{"formula": "monoclinic HfO2", "sg": "P21/c", "case": "defect pair of substitutional nitrogen on the oxygen site and substitutional barium on the hafnium site, -1 charge state, on the oxygen site with 3 hafnium neighbors between 2.04 and 2.14 Å", "xc": "r²SCAN", "q_Bader(Hf) for one atom 2.4 Å from the defect center [e]": 2.54, "q_Bader(Hf) for one atom 2.5 Å from the defect center [e]": 2.55, "mean Bader charge on 2 O atoms at 2.7 Å from the defect centre [e]": -1.31, "q_Bader(O) for one atom 2.8 Å from the defect center [e]": -0.94, "average Bader charge of 3 O atoms 2.9 Å from the defect center (lower-valued of 2 types at that distance) [e]": -1.32, "O QTAIM charge (single atom, 2.9 Å from the defect centre, higher-valued of 2 site types there) [e]": -1.28}